Within r²SCAN, the (100) face of orthorhombic Yb3Co (Pnma, No. 62) (7.1 Å thin film) is found to have an average distance from each atom to its closest neighbor of 2.886 Å, a film thickness t from the outermost nuclear positions of 5.814 Å and a minimum nearest-neighbour distance of 2.856 Å.